Computed values

1. AgCu2Al2 (No. 127): EAM (force field) bulk modulus K 103 GPa
2. LaAgS2O8 (No. 164): SevenNet-0 (machine-learned potential) bulk modulus K 50 GPa